Calculated properties

## chlorinated rutile TiO2(110), with 2.6 terminal Cl and 2.6 bridging Cl per nm², surface Ti atom (bonded to 5 O, and to F of the adsorbate; 2.4 Å below the adsorbate-free surface's top heavy atom) beside reacted F2 (split into 2 × F (on Ti)), coverage 0.87 per nm²
HSE06 ΔSCF on r2SCAN+rVV10 geometries results
remark: its lab check passed, but had no case like this; the substrate's Ti line converged slowly; other products may be lower; less sure for a transition metal in a compound
Ti 2p3/2 binding energy shift relative to the substrate peak: -0.16 eV